beta-Si3N4 (space group No. 176), Mn(Si) center, charge 0, spin 3/2, about Cs symmetry, nucleus: N with 2 Si at 1.72 Å and 1 Mn at 1.83 Å, 1.83 Å from the atom with the most spin by PBEsol on HSE06 geometries → a_iso(¹⁴N) -2.79 MHz, ¹⁴N anisotropic hyperfine constant b (A∥ = a + 2b) 1.90 MHz, ¹⁴N nuclear quadrupole coupling constant -2.24 MHz, local spin population from Voronoi analysis 0.072 electrons
wurtzite AlN (space group P63mc), Si on N's site, charge +2, spin 3/2, about C3v symmetry, nucleus: N with 4 Al at 1.86 to 1.91 Å, 2.94 Å from the atom with the most spin, mean of 3 alike by PBEsol on HSE06 geometries → a_iso(¹⁴N) 4.96 MHz, ¹⁴N anisotropic hyperfine constant b (A∥ = a + 2b) 1.81 MHz, ¹⁴N nuclear quadrupole coupling constant -0.29 MHz, local spin population from Voronoi analysis 0.108 electrons